First-principles data

Compound & Symmetry & Theory & Remark & Result \\
\hline
FeZn5 & Cm, #8 & r2SCAN & - & worst-axis resistivity scaling figure of merit ρ0 × λ 14.9 ×10⁻¹⁶ Ω m²; transport spin polarisation 72 % \\
La2Cu4GaAl & P-3m1, #164 & r2SCAN & - & hyperbolic spectral bandwidth Δ(ħω) 0.00 eV; average imaginary part of the interband relative permittivity (800–2500 nm) 35 \\
Ag3SiS4 & I-42m, #121 & r2SCAN & - & volume 22 Å^3/atom \\
Y6Ag5Au & Cmmm, #65 & r2SCAN & metallic, and in good metals electrons carry most of the heat & K/μ 2.48; compressional wave velocity 3.97 km/s; transverse acoustic velocity 2.03 km/s; Debye sound velocity vD 2.28 km/s; T_Debye 236 K; amorphous limit of the lattice thermal conductivity 0.54 W/m·K \\
Mg3Pt12Cu & P4/mmm, #123 & r2SCAN & - & bare intraband plasma frequency ħω_p 5.56 eV; minimum unscreened plasma energy over polarizations 5.28 eV; position of the lowest plasmon resonance 20.95 eV; plasmonic FOM (−Re ε/Im ε) at 633 nm 0.64; opaque-surface solar absorptance α_sol 28 %; luminous transmittance T_lum for a 10 nm thin film 20 % \\
C14H10ClN3Pt & C2/c, #15 & r²SCAN+rVV10 & - & EFG Vzz (Cl) 15.5 ×10²¹ V/m²; (Vxx − Vyy)/Vzz at the Cl site 0.08; size of the Cl NMR quadrupolar coupling CQ 30.6 MHz; frequency of the uppermost Cl NQR line 15.3 MHz \\
Ag2CuAlSe4 & I-4, #82 & r2SCAN & - & shear elastic modulus 7.8 GPa; Young's modulus 22.3 GPa; Poisson's ratio 0.44; mass density 5.43 g/cm3; inverse volume compressibility 61.4 GPa; A^U 5.2 \\
ZrMnNi6 & P4/mmm & r2SCAN & - & reflectance at a wavelength of 450 nm 59 %; reflectance at a wavelength of 550 nm 62 %; reflectance at a wavelength of 633 nm 61 %; reflectance at a wavelength of 650 nm 60 % \\